CdHg3Se3Te (R3m), I substituting for Te, 1 in 4
functional: r2SCAN
lattice parameter a: 8.873 Å
c lattice constant: 11.01 Å
mean dopant-site bond length (CN = 4): 3.090 Å
per-atom volume change ΔV/V_0: 1.348 %

Cs2Al2P2S (C2/m, #12)
functional: HSE06
lattice parameter a: 13.12 Å
b: 3.978 Å
c lattice constant: 8.753 Å
calculated density: 3.498 g/cm3
⟨d_NN⟩: 2.633 Å
β (conventional cell): 120.7 degrees